Computed values

formula; symmetry; system; functional; remark; magnetic moment [μ_B/atom]
CoNi₆Sb; P4/mmm; +1% isotropic strain within the (110) plane; DFT-PBEsol; -; 0.51
IrCo; Pm3̄m; -; revTPSS; not the ground state; 1.47